DFT results

crystal & case & method & remark & NQCC C_Q for ²H [MHz] & EFG asymmetry parameter η \\
\hline
amorphous InGaZnO4 of low density (5.24 g/cm³) & H atom (of a hydroxyl; nearest O at 0.977 and 2.00 Å; its O has Ga at 1.88 Å (which has 4 O), In at 2.17 Å (5 O)) at interstitial H (charge +1; as a hydroxyl; nearest metals Ga at 2.3 Å, Zn at 2.5 Å, In at 2.6 Å, Ga at 2.8 Å and Zn at 3.4 Å) & r2SCAN meta-GGA & such values missed their lab check, which had only other elements; a learned potential made the glass; includes a lasting rearrangement of the glass & 0.260 & 0.10 \\